compound & theory & shortest bond from adsorbate Mo to surface Si [Å] & shortest bond from adsorbate Mo to surface Mo [Å] & shortest bond from adsorbate C to surface Si [Å] & shortest bond from adsorbate N to surface Si [Å] & longest C-C bond length within the adsorbate [Å] & longest Mo-N bond length within the adsorbate [Å] \\
\hline
Mo(CH3C(CH2)(CH3)N)((CH3)3CN) adsorbed on Si-terminated tetragonal MoSi2(112) & rev-vdW-DF2 & 2.56 & 3.25 & 1.92 & 1.78 & 1.56 & 2.01 \\